Computed values

Calculations on Cu2ZrSTe2 in C2/m with PBEsol (remark: without LO-TO splitting) yield a highest Γ-point phonon frequency of 308 cm⁻¹.